r2SCAN gives an H on metal at an O vacancy holding two H (charge +2) in amorphous multicomponent oxide with In, Ga and Zn cations in a mole ratio of 1:1:4 (remark: such values missed their lab check, which had only other elements; a learned potential made the glass) a ²H nuclear quadrupole coupling constant C_Q (mean absolute value, 4 sites) of 0.049 MHz, a minimum magnitude of the ²H quadrupolar coupling constant C_Q over 4 sites of 0.040 MHz, a max. absolute ²H QCC (C_Q, 4 sites) of 0.060 MHz and a 1σ width of the distribution of ²H quadrupolar coupling (C_Q) magnitudes over 4 sites of 0.008 MHz. HSE06 on r2SCAN geometries predicts that an H on metal at an O vacancy holding one H (charge +1) in amorphous indium-gallium oxide (3:1 In:Ga) (remark: such values missed their lab check, which had only other elements; a learned potential made the glass; some sites include a lasting rearrangement of the glass) has a ²H nuclear quadrupole coupling constant C_Q (mean absolute value, 12 sites) of 0.054 MHz, a minimum magnitude of the ²H quadrupolar coupling constant C_Q over 12 sites of 0.027 MHz, a max. absolute ²H QCC (C_Q, 12 sites) of 0.074 MHz, a 1σ width of the distribution of ²H quadrupolar coupling (C_Q) magnitudes over 12 sites of 0.018 MHz, a size of the quadrupole coupling C_Q of ²H (mean over the 3 sites where it's bonded to 3 In) of 0.031 MHz and a size of the quadrupole coupling C_Q of ²H (mean over the 5 sites where it's bonded to 1 In and 1 Ga) of 0.064 MHz. LAK on r2SCAN geometries predicts that an H on metal at an O vacancy holding two H (charge +2) in amorphous multicomponent oxide with In, Ga and Zn cations in a mole ratio of 10:1:1 (remark: such values missed their lab check, which had only other elements; a learned potential made the glass) has a ²H nuclear quadrupole coupling constant C_Q (mean absolute value, 4 sites) of 0.044 MHz, a minimum magnitude of the ²H quadrupolar coupling constant C_Q over 4 sites of 0.022 MHz, a max. absolute ²H QCC (C_Q, 4 sites) of 0.069 MHz and a 1σ width of the distribution of ²H quadrupolar coupling (C_Q) magnitudes over 4 sites of 0.021 MHz. HSE06 on r2SCAN geometries gives an H on metal at an O vacancy holding one H (charge +1) in reduced-density amorphous InGaZnO$_4$ (ρ = 5.24 g cm⁻³) (remark: such values missed their lab check, which had only other elements; a learned potential made the glass; some sites aren't minima in HSE06; some sites include a lasting rearrangement of the glass) a size of the quadrupole coupling C_Q of ²H (mean over the 7 sites where it's bonded to 1 Ga and 1 Zn) of 0.084 MHz, a size of the quadrupole coupling C_Q of ²H (mean over the 3 sites where it's bonded to 2 In) of 0.059 MHz and a size of the quadrupole coupling C_Q of ²H (mean over the 7 sites where it's bonded to 1 In and 1 Zn) of 0.057 MHz. r2SCAN gives an H on metal at an O vacancy holding two H (charge 0) in amorphous multicomponent oxide with In, Ga and Zn cations in a mole ratio of 1:3:6 (remark: such values missed their lab check, which had only other elements; a learned potential made the glass; some sites include a lasting rearrangement of the glass) a ²H nuclear quadrupole coupling constant C_Q (mean absolute value, 8 sites) of 0.068 MHz, a minimum magnitude of the ²H quadrupolar coupling constant C_Q over 8 sites of 0.044 MHz, a max. absolute ²H QCC (C_Q, 8 sites) of 0.083 MHz and a 1σ width of the distribution of ²H quadrupolar coupling (C_Q) magnitudes over 8 sites of 0.012 MHz. LAK on r2SCAN geometries predicts that a hydroxyl's H at interstitial H (charge -1; with two electrons trapped on metals) in amorphous multicomponent oxide with In, Ga and Zn cations in a mole ratio of 1:1:2 (remark: such values missed their lab check, which had only other elements; a learned potential made the glass; some sites may ionize in a larger cell; some sites aren't minima in HSE06; most sites include a lasting rearrangement of the glass; most sites are probably less stable than at charge +1) has a ²H nuclear quadrupole coupling constant C_Q (mean absolute value, 21 sites) of 0.246 MHz, a minimum magnitude of the ²H quadrupolar coupling constant C_Q over 21 sites of 0.123 MHz, a max. absolute ²H QCC (C_Q, 21 sites) of 0.304 MHz, a 1σ width of the distribution of ²H quadrupolar coupling (C_Q) magnitudes over 21 sites of 0.051 MHz, a size of the quadrupole coupling C_Q of ²H (mean over the 4 sites where its O is bonded to 1 In, 1 Ga and 1 Zn) of 0.214 MHz and a mean magnitude of the ²H quadrupolar coupling constant C_Q over the 9 sites whose O is bonded to 1 In and 2 Zn of 0.251 MHz. r2SCAN predicts that an H on metal at an O vacancy holding one H (charge +1) in amorphous gallium-zinc oxide (1:5 Ga:Zn) (remark: such values missed their lab check, which had only other elements; a learned potential made the glass; some sites include a lasting rearrangement of the glass) has a ²H nuclear quadrupole coupling constant C_Q (mean absolute value, 6 sites) of 0.060 MHz, a minimum magnitude of the ²H quadrupolar coupling constant C_Q over 6 sites of 0.036 MHz, a max. absolute ²H QCC (C_Q, 6 sites) of 0.093 MHz and a 1σ width of the distribution of ²H quadrupolar coupling (C_Q) magnitudes over 6 sites of 0.021 MHz. HSE06 on r2SCAN geometries gives a hydroxyl's H at interstitial H (charge +1) in amorphous In2O3 (remark: such values missed their lab check, which had only other elements; a learned potential made the glass; some sites aren't minima in HSE06; some sites include a lasting rearrangement of the glass) a ²H nuclear quadrupole coupling constant C_Q (mean absolute value, 16 sites) of 0.240 MHz, a minimum magnitude of the ²H quadrupolar coupling constant C_Q over 16 sites of 0.107 MHz, a max. absolute ²H QCC (C_Q, 16 sites) of 0.299 MHz, a 1σ width of the distribution of ²H quadrupolar coupling (C_Q) magnitudes over 16 sites of 0.050 MHz, a size of the quadrupole coupling C_Q of ²H (mean over the 4 sites where its O is bonded to 2 In) of 0.235 MHz and a size of the quadrupole coupling C_Q of ²H (mean over the 11 sites where its O is bonded to 3 In) of 0.238 MHz.